Computed values

According to optB86b-vdW, zinc-blende GaSb (F$\bar{4}$3m, no. 216) (+2% biaxial strain in the (001) plane) has a cell volume per atom of 29.9 Å³/atom.

At the MS0 level, Ir$_2$AuZn$_3$ (P4/mmm, no. 123) shows a formation enthalpy of -0.15 eV atom⁻¹.

According to HSE06+BSE, Fr$_2$NaInF$_6$ (Fm$\bar{3}$m, no. 225) has a binding energy E$_b$ of the lowest-energy direct exciton of 1.654 eV, an optical gap (lowest bright exciton) of 5.901 eV and a refractive index n at 589 nm with electron-hole interaction of 1.621.

According to PBEsol+SOC, Hf$_2$Pd$_3$Ag (P4mm, no. 99) (+1% uniaxial strain along [001]) has a mean density of states in a window of roughly ±0.2 eV centred on E$_F$ of 0.377 states/eV per atom.

According to DFT (PBEsol), TaAl$_5$ (Amm2, no. 38) has a cell volume per atom of 16.1 Å³/atom.

At the HSE06 hybrid DFT level, ordered Hf$_2$In$_{0.5}$Ga$_{0.5}$N (P$\bar{6}$m2, no. 187) shows a mean density of states in a window of roughly ±0.2 eV centred on E$_F$ of 0.267 states/eV per atom.

At the HSE06 hybrid DFT level, CaScAg$_2$Pb$_2$ (P$\bar{3}$m1, no. 164) (remark: without LO-TO splitting) shows a highest phonon wavenumber at q = 0 (without LO–TO splitting) of 201 cm⁻¹.

At the MACE-MPA-0 (machine-learned potential) level, CoCu$_2$In (P4/mmm, no. 123) shows a cell volume per atom of 13.9 Å³/atom.

According to DFT (PBEsol), Ag2CdSe4 (I41/a) (remark: doubtful: the cell's symmetry or starting geometry may have kept it from a lower structure) has a lowest optical-branch frequency at the BZ center (negative for an imaginary mode) of 35.38 cm⁻¹.

According to DFT (PBEsol), ScMo$_5$ (C2/m, no. 12) (-1.5% biaxial strain in the (001) plane) has a cell volume per atom of 15.6 Å³/atom.

According to HSE06 hybrid DFT, NaRa2O6Br (Fm-3m) (-1.5% biaxial strain in the (001) plane) (remark: without LO-TO splitting) has a highest phonon wavenumber at q = 0 (without LO–TO splitting) of 679 cm⁻¹.

According to HSE06+D3(BJ), Nb$_2$HgCl$_6$ (C2/m, no. 12) has a G$_{VRH}$ of 11.91 GPa, a Young's modulus (Voigt–Reuss–Hill average) of 30.78 GPa and a Poisson's ratio (Hill) of 0.291.

According to DFT (PBEsol), ordered Sc$_{0.5}$In$_{0.5}$N (P$\bar{4}$m2, no. 115) (-1.5% uniaxial strain along [001]) has a strain energy per atom of 0.716 meV atom⁻¹ and a stress along the uniaxial loading direction (positive for tension) of -0.942 GPa.

According to r2SCAN meta-GGA, RhNi (P4/mmm) has a mean density of states in a window of roughly ±0.2 eV centred on E$_F$ of 1.467 states/eV per atom, an average Fermi velocity of 3.454 10⁵ m/s, an intraband plasma frequency ω$_p$ (isotropic average) of 7.468 eV, a Drude plasma frequency for light polarized in the basal plane of 7.575 eV, an intraband plasma frequency ω$_p$ (E ∥ c) of 7.249 eV and a directionally averaged resistivity–mean free path product of 4.227 10⁻¹⁶ Ω m².

At the DFT (PBEsol) level, CsKPbF6 (P3m1) (-3% biaxial strain in the (0001) plane) shows a lowest optical-branch frequency at the BZ center (negative for an imaginary mode) of -34.21 cm⁻¹, an average high-frequency dielectric constant of 2.435, a zero-frequency electronic refractive index (directional average) of 1.560 and an optical anisotropy Δn (n$_e$ − n$_o$) of -0.021.

According to r2SCAN+rVV10, AlBN2 (Pc) (+1.5% uniaxial strain along [001]) has a strain energy per atom of 3.205 meV atom⁻¹ and a stress along the uniaxial loading direction (positive for tension) of 7.969 GPa.

At the DFT (PBEsol) level, CrB-type YGe shows a mean density of states in a window of roughly ±0.2 eV centred on E$_F$ of 0.493 states/eV per atom and an average Fermi velocity of 4.625 10⁵ m/s.

At the DFT (PBEsol) level, ScCl$_3$ (Pm$\bar{3}$m, no. 221) (remark: without LO-TO splitting) shows a highest phonon wavenumber at q = 0 (without LO–TO splitting) of 256 cm⁻¹.

At the PET-MAD-S 1.6 (machine-learned potential) level, Y2AgF8 (C2/m) (on the lattice of La2AgF8) (remark: without LO-TO splitting) shows a highest phonon wavenumber at q = 0 (without LO–TO splitting) of 433 cm⁻¹.

According to DD-r2SCANH, Zn$_3$AsI$_3$ (Pm, no. 6) has a calculated minimum vertical band gap of 3.045 eV.

According to DFT-LDA, ordered CdS$_{0.25}$Se$_{0.5}$Te$_{0.25}$ (Pmm2, no. 25) (remark: doubtful: the gap is so narrow that the bands may be inverted) has a directional harmonic mean hole mass ⟨1/m$_h$*⟩⁻¹ of 0.083 m0.

According to DFT (PBEsol), NaAlSiSe$_4$ (I$\bar{4}$, no. 82) has a lowest optical-branch frequency at the BZ center (negative for an imaginary mode) of 60.01 cm⁻¹, an average high-frequency dielectric constant of 5.652, a zero-frequency electronic refractive index (directional average) of 2.377 and an optical anisotropy Δn (n$_e$ − n$_o$) of -0.037.

At the r2SCAN meta-GGA level, Hf4InC2As (P-6m2) shows a mean density of states in a window of roughly ±0.2 eV centred on E$_F$ of 0.371 states/eV per atom.

According to r2SCAN+rVV10, GeSiC2 (P-6m2) (at 1.5 GPa) has a calculated minimum vertical band gap of 1.815 eV.